In4AlP4Sb in I-4m2, Ge substituting for P (next to 4 In), 1 in 12
functional: DFT (r2SCAN)
ΔE_sub: 1.24 eV

Cs₂TcBr₆, (110)-oriented slab, about 11 Å thick (on the ordered crystal's own axes), with I for the outermost Br
functional: DFT (PBEsol)
DOS within ~0.2 eV of EF: 1.475 states/eV per atom